At the DFT (PBEsol) level, silicon-site vanadium in CsCl-type FeSi (1 of 16 replaced) (remark: doubtful: the average over energy may be far from the value at the Fermi level itself, and can even change the other way) shows a density of states N(E) averaged over approximately EF ± 0.4 eV of 0.687 states/eV per atom.